formula  symmetry  method  remark  energy of mixing ΔE_mix (reference states: FePd3 and FePt3, both in space group Pm-3m) [meV atom⁻¹]  highest phonon frequency at q = 0 for the cell used in the calculation [cm⁻¹]
Pt5PdFe2  I4/mmm, no. 139  PBEsol  not the ground state  -7.562  236.3